DFT (r2SCAN) gives YTaC2 (space group R-3m, #166) a shear modulus G of 165 GPa and a Young's modulus (Y) of 397 GPa.

hybrid DFT (HSE06) predicts that AgPbSbTe3 (space group Imm2) has a computed energy gap of 0.0 eV.